Simulation summary

At the r²SCAN+rVV10 level, fluorine substituting for oxygen at the 180-degree domain wall on (100) in tetragonal PbTiO3 (strained to match SrTiO3 in a and b, defect carrying charge +1 at (0, 0.5, 0.5) in units of the non-polar parent's lattice vectors, sheet density of one defect per 65 Å² of wall) (remark: not checked against measurements; uncorrected for its images' field, which can attract the wall) shows a defect binding energy at the domain wall, where positive values favor binding of 0.087 eV and an absolute energy difference between the two domains of 0.001 eV.
According to PBEsol on r²SCAN+rVV10 geometries, Sr dopant on the Hf site at the 180° (010) domain wall in orthorhombic Pca2_1 HfO2 (tetragonal mode in antiphase across the wall, in-register polar layers (Pbca-like), -2 charge state, defect position (0, 0, 0) in nonpolar parent cell units, one defect every 106 Å² of wall) (remark: not checked against measurements; uncorrected for its images' field, which can attract the wall) has a defect binding energy at the domain wall, where positive values favor binding of 0.100 eV and an absolute energy difference between the two domains of 0.001 eV.
At the r²SCAN on r²SCAN+rVV10 geometries level, Mg dopant on the Zr site at the 180° (010) domain wall in orthorhombic Pca2_1 ZrO2 (tetragonal mode in antiphase across the wall, in-register polar layers (Pbca-like), -2 charge state, defect position (0, 0, 0) in nonpolar parent cell units, one defect every 54 Å² of wall) (remark: not checked against measurements; uncorrected for its images' field, which can attract the wall) shows a defect binding energy at the domain wall, where positive values favor binding of 0.042 eV and an absolute energy difference between the two domains of 0.001 eV.
According to HSE06 on r²SCAN+rVV10 geometries, Sr dopant on the Hf site at the 180° (010) domain wall in orthorhombic Pca2_1 Hf0.5Zr0.5O2 (for a defect in the -2 charge state at (0, 0, 0) of the nonpolar parent cell, one per 53 Å² of Pbca-like wall, tetragonal distortion inverted, polar layers in registry, cation layers alternating along c) (remark: not checked against measurements; uncorrected for its images' field, which can attract the wall) has a defect binding energy at the domain wall, where positive values favor binding of 0.114 eV and an absolute energy difference between the two domains of 0.000 eV.
At the r²SCAN on r²SCAN+rVV10 geometries level, an O vacancy at the 180° domain wall on (100) in polar orthorhombic (Pca2₁) HfO2 (with the tetragonal pattern reversed and the polar layers in register, charge +1, defect at (0.25, 0.75, 0.25) of the non-polar parent's cell, 3-fold O site, one defect per 51 Å² of wall) (remark: not checked against measurements; the wall slides freely from some places; uncorrected for its images' field, which can attract the wall) shows a defect binding energy at the domain wall, where positive values favor binding of 0.596 eV.
At the r²SCAN on r²SCAN+rVV10 geometries level, H in place of O at the 180° domain wall on (010) in polar orthorhombic (Pca21) HfO2 (with the tetragonal pattern reversed and the polar layers in register, which is locally Pbca, charge +1, defect at (0.25, 0.25, 0.25) of the non-polar parent's cell, 4-fold O site, one defect per 53 Å² of wall) (remark: not checked against measurements; uncorrected for its images' field, which can attract the wall) shows a defect binding energy at the domain wall, where positive values favor binding of -0.002 eV and an absolute energy difference between the two domains of 0.000 eV.
According to HSE06 on r²SCAN+rVV10 geometries, Gd dopant on the Hf site at the 180° (010) domain wall in orthorhombic Pca2_1 Hf0.5Zr0.5O2 (for a defect in the -1 charge state at (0, 0, 0) of the nonpolar parent cell, one per 53 Å² of Pbca-like wall, tetragonal distortion inverted, polar layers in registry, cation layers alternating along c) (remark: not checked against measurements; uncorrected for its images' field, which can attract the wall) has a defect binding energy at the domain wall, where positive values favor binding of 0.057 eV and an absolute energy difference between the two domains of 0.000 eV.
At the HSE06 on r²SCAN+rVV10 geometries level, Hf in place of Nb at the 180° domain wall on (11-20) in R3c LiNbO3 (the Y wall, charge -1, defect at (0.5, 0.5, 0.5) of the non-polar parent's rhombohedral cell, one defect per 82 Å² of wall) (remark: not checked against measurements; uncorrected for its images' field, which can attract the wall) shows a defect binding energy at the domain wall, where positive values favor binding of 0.122 eV and an absolute energy difference between the two domains of 0.002 eV.
According to r²SCAN on r²SCAN+rVV10 geometries, Hf dopant on the Zr site at the 180° (010) domain wall in orthorhombic Pca2_1 ZrO2 (tetragonal mode in antiphase across the wall, in-register polar layers (Pbca-like), 0 charge state, defect position (0, 0, 0) in nonpolar parent cell units, one defect every 54 Å² of wall) (remark: not checked against measurements) has a defect binding energy at the domain wall, where positive values favor binding of 0.004 eV and an absolute energy difference between the two domains of 0.000 eV.
According to r²SCAN on r²SCAN+rVV10 geometries, Sc substituting for Ga paired with an N vacancy at the 180° domain wall on (10-10) in wurtzite GaN (zigzag polarity-inversion boundary IDB*, defect charge +1, crystal coordinates (0.333, 0.667, 0) and (-0.333, 0.333, 0) on the nonpolar parent's axes, one defect per 99 Å² of interface) (remark: not checked against measurements; uncorrected for its images' field, which can attract the wall) has a defect binding energy at the domain wall, where positive values favor binding of 0.395 eV and an absolute energy difference between the two domains of 0.000 eV.
According to HSE06 on r²SCAN+rVV10 geometries, N dopant on the O site at the 180° (010) domain wall in orthorhombic Pca2_1 HfO2 (with the tetragonal pattern reversed and the polar layers in register, which is locally Pbca, at +1% biaxial strain across the polar axis, charge -1, defect at (0.25, 0.25, 0.25) of the non-polar parent's cell, 4-fold O site, one defect per 53 Å² of wall) (remark: not checked against measurements; uncorrected for its images' field, which can attract the wall) has a defect binding energy at the domain wall, where positive values favor binding of 0.038 eV and an absolute energy difference between the two domains of 0.000 eV.
At the r²SCAN+rVV10 level, F dopant on the O site at the 180° (100) domain wall in orthorhombic Pca2_1 HfO2 (with the tetragonal pattern reversed and the polar layers in register, charge +1, defect at (0.25, 0.75, 0.25) of the non-polar parent's cell, 3-fold O site, one defect per 51 Å² of wall) (remark: not checked against measurements; the wall slides freely from some places; uncorrected for its images' field, which can attract the wall) shows a defect binding energy at the domain wall, where positive values favor binding of 0.296 eV.
According to r²SCAN+rVV10, In dopant on the Hf site at the 180° (010) domain wall in orthorhombic Pca2_1 Hf0.5Zr0.5O2 (for a defect in the -1 charge state at (0, 0, 0) of the nonpolar parent cell, one per 53 Å² of Pbca-like wall, tetragonal distortion inverted, polar layers in registry, cation layers alternating along c) (remark: not checked against measurements; uncorrected for its images' field, which can attract the wall) has a defect binding energy at the domain wall, where positive values favor binding of 0.030 eV and an absolute energy difference between the two domains of 0.000 eV.
According to r²SCAN+rVV10, the Zr_Nb defect at the (11-20) 180° domain wall in R3c LiNbO3 (Y domain wall, defect in charge state -1 at fractional (0.5, 0.5, 0.5) of the non-polar rhombohedral parent cell, 82 Å² of wall area per defect) (remark: not checked against measurements; uncorrected for its images' field, which can attract the wall) has a defect binding energy at the domain wall, where positive values favor binding of 0.101 eV and an absolute energy difference between the two domains of 0.000 eV.
At the r²SCAN on r²SCAN+rVV10 geometries level, Sc dopant on the Hf site at the 180° (010) domain wall in orthorhombic Pca2_1 HfO2 (tetragonal mode in antiphase across the wall, in-register polar layers (Pbca-like), -1 charge state, defect position (0, 0, 0) in nonpolar parent cell units, one defect every 53 Å² of wall) (remark: not checked against measurements; uncorrected for its images' field, which can attract the wall) shows a defect binding energy at the domain wall, where positive values favor binding of 0.020 eV and an absolute energy difference between the two domains of 0.000 eV.
At the r²SCAN+rVV10 level, substitutional C on the N site at the 180° domain wall lying in the (11-20) plane of wurtzite AlN (defect in the -1 charge state, armchair inversion domain wall, 1 defect/107 Å² of wall) (remark: not checked against measurements; uncorrected for its images' field, which can attract the wall) shows a defect binding energy at the domain wall, where positive values favor binding of -0.007 eV and an absolute energy difference between the two domains of 0.000 eV.
At the PBEsol on r²SCAN+rVV10 geometries level, a vacancy of O at the 180° domain wall on (100) in tetragonal PbTiO3 (with a and b clamped to SrTiO3, charge +2, defect at (0, 0.5, 0.5) of the non-polar parent's cell, one defect per 65 Å² of wall) (remark: not checked against measurements; uncorrected for its images' field, which can attract the wall) shows a defect binding energy at the domain wall, where positive values favor binding of 0.280 eV and an absolute energy difference between the two domains of 0.001 eV.
According to r²SCAN+rVV10, the V_Al–O_N complex at the 180° (11-20) domain wall in wurtzite AlN (armchair polarity inversion boundary, defect pair with q = -2 at (0.333, 0.667, 0) and (0.333, 0.667, -0.5) in nonpolar parent coordinates, areal pair density 1/(107 Å²)) (remark: not checked against measurements; the defect partly reverses its neighbours; uncorrected for its images' field, which can attract the wall) has a defect binding energy at the domain wall, where positive values favor binding of 0.269 eV and an absolute energy difference between the two domains of 0.870 eV.
At the LDA on r²SCAN+rVV10 geometries level, Si dopant on the Hf site at the 180° (010) domain wall in orthorhombic Pca2_1 HfO2 (with the tetragonal pattern kept and the polar layers in register, at -1% biaxial strain across the polar axis, charge 0, defect at (0, 0, 0) of the non-polar parent's cell, one defect per 53 Å² of wall) (remark: not checked against measurements; the wall slides freely from some places; the wall is held partway through a step, so it depends on the defects' spacing) shows a defect binding energy at the domain wall, where positive values favor binding of 0.764 eV.
At the r²SCAN+rVV10 level, Y in place of Zr paired with a vacancy of O at the 180° domain wall on (010) in polar orthorhombic (Pca21) ZrO2 (with the tetragonal pattern reversed and the polar layers in register, which is locally Pbca, charge +1, defect at (0, 0, 0) and (0.25, -0.25, 0.25) of the non-polar parent's cell, 3-fold O site, one defect per 54 Å² of wall) (remark: not checked against measurements; the defect's form is only metastable; uncorrected for its images' field, which can attract the wall) shows a defect binding energy at the domain wall, where positive values favor binding of 0.019 eV and an absolute energy difference between the two domains of 0.000 eV.
According to r²SCAN+rVV10, the N_O defect at the head-to-tail 90° (011) domain wall in Pca21 Hf0.5Zr0.5O2 (a twin that exchanges b and c, by the operation (a,c,b), cations ordered in planes that alternate along a, charge -1, defect at (0.25, 0.75, 0.75) of the non-polar parent's cell, 3-fold O site, one defect per 75 Å² of wall) (remark: not checked against measurements; the periodic cell distorts the wall's potential step; the wall slides freely from some places; uncorrected for its images' field, which can attract the wall) has a defect binding energy at the domain wall, where positive values favor binding of 0.111 eV.
At the LDA on r²SCAN+rVV10 geometries level, an O vacancy at the 180° domain wall on (010) in polar orthorhombic (Pca2₁) Hf0.5Zr0.5O2 (with the tetragonal pattern reversed and the polar layers in register, which is locally Pbca, cations ordered in planes that alternate along c, charge +2, defect at (0.25, 0.25, 0.25) of the non-polar parent's cell, 4-fold O site, one defect per 53 Å² of wall) (remark: not checked against measurements; uncorrected for its images' field, which can attract the wall) shows a defect binding energy at the domain wall, where positive values favor binding of -0.002 eV and an absolute energy difference between the two domains of 0.077 eV.
According to r²SCAN on r²SCAN+rVV10 geometries, substitutional Cd on the Al site at the 180° domain wall lying in the (10-10) plane of wurtzite AlN (zigzag IDB*, defect charge -1 e, 1 defect/93 Å² of domain wall) (remark: not checked against measurements; uncorrected for its images' field, which can attract the wall) has a defect binding energy at the domain wall, where positive values favor binding of 0.050 eV and an absolute energy difference between the two domains of 0.000 eV.
According to LDA on r²SCAN+rVV10 geometries, a missing N atom at the 180° domain boundary on (10-10) in wurtzite-phase AlN (zigzag IDB*, defect charge +3 e, 1 defect/185 Å² of domain wall) (remark: not checked against measurements; uncorrected for its images' field, which can attract the wall) has a defect binding energy at the domain wall, where positive values favor binding of 0.523 eV and an absolute energy difference between the two domains of 0.000 eV.
According to HSE06 on r²SCAN+rVV10 geometries, a proton bound to O at the 180° domain wall on (010) in polar orthorhombic (Pca21) ZrO2 (with the tetragonal pattern kept and the polar layers in register, charge +1, defect at (0.25, 0.75, 0.25) of the non-polar parent's cell, 3-fold O site, one defect per 54 Å² of wall) (remark: not checked against measurements; the proton changes its anion as the wall passes; the wall slides freely from some places; a lower form on the path isn't counted; uncorrected for its images' field, which can attract the wall) has a defect binding energy at the domain wall, where positive values favor binding of -0.009 eV.
According to r²SCAN on r²SCAN+rVV10 geometries, Ta dopant on the Hf site at the 180° (100) domain wall in orthorhombic Pca2_1 Hf0.5Zr0.5O2 (with the tetragonal pattern reversed and the polar layers in register, cations ordered in planes that alternate along c, charge +1, defect at (0, 0, 0) of the non-polar parent's cell, one defect per 51 Å² of wall) (remark: not checked against measurements; uncorrected for its images' field, which can attract the wall) has a defect binding energy at the domain wall, where positive values favor binding of 0.082 eV and an absolute energy difference between the two domains of 0.004 eV.
According to r²SCAN on r²SCAN+rVV10 geometries, Mg in place of Al paired with O in place of N at the 180° domain wall on (10-10) in wurtzite AlN (the zigzag inversion boundary IDB*, charge 0, defect at (0.333, 0.667, 0) and (0.333, 0.667, -0.5) of the non-polar parent's cell, one defect per 93 Å² of wall) (remark: not checked against measurements) has a defect binding energy at the domain wall, where positive values favor binding of -0.029 eV and an absolute energy difference between the two domains of 0.508 eV.
According to LDA on r²SCAN+rVV10 geometries, Al in place of Hf paired with a vacancy of O at the 180° domain wall on (010) in polar orthorhombic (Pca21) HfO2 (with the tetragonal pattern reversed and the polar layers in register, which is locally Pbca, charge +1, defect at (0, 0, 0) and (0.25, -0.25, -0.25) of the non-polar parent's cell, 3-fold O site, one defect per 53 Å² of wall) (remark: not checked against measurements; uncorrected for its images' field, which can attract the wall) has a defect binding energy at the domain wall, where positive values favor binding of -0.004 eV and an absolute energy difference between the two domains of 0.770 eV.
At the HSE06 on r²SCAN+rVV10 geometries level, substitutional Y on the Ga site at the 180° domain wall lying in the (21-30) plane of wurtzite GaN (IDB* inversion domain boundary, kinks every 2½ unit cells, wall step by motion of these kinks, defect charge 0, 1 defect per 87 Å² of wall) (remark: not checked against measurements) shows a defect binding energy at the domain wall, where positive values favor binding of 0.148 eV and an absolute energy difference between the two domains of 0.000 eV.
At the HSE06 on r²SCAN+rVV10 geometries level, the Mo_Nb defect at the (11-20) 180° domain wall in R3c LiNbO3 (Y domain wall, defect in charge state +1 at fractional (0.5, 0.5, 0.5) of the non-polar rhombohedral parent cell, 82 Å² of wall area per defect) (remark: not checked against measurements; uncorrected for its images' field, which can attract the wall) shows a defect binding energy at the domain wall, where positive values favor binding of 0.030 eV and an absolute energy difference between the two domains of 0.002 eV.
According to PBEsol on r²SCAN+rVV10 geometries, substitutional Y on the Al site at the 180° domain wall lying in the (10-10) plane of wurtzite AlN (zigzag IDB*, defect charge 0 e, 1 defect/93 Å² of domain wall) (remark: not checked against measurements) has a defect binding energy at the domain wall, where positive values favor binding of 0.077 eV and an absolute energy difference between the two domains of 0.000 eV.
At the r²SCAN on r²SCAN+rVV10 geometries level, Te in place of Hf at the 180° domain wall on (010) in polar orthorhombic (Pca21) Hf0.5Zr0.5O2 (with the tetragonal pattern reversed and the polar layers in register, which is locally Pbca, cations ordered in planes that alternate along c, charge 0, defect at (0, 0, 0) of the non-polar parent's cell, one defect per 53 Å² of wall) (remark: not checked against measurements) shows a defect binding energy at the domain wall, where positive values favor binding of 0.033 eV and an absolute energy difference between the two domains of 0.001 eV.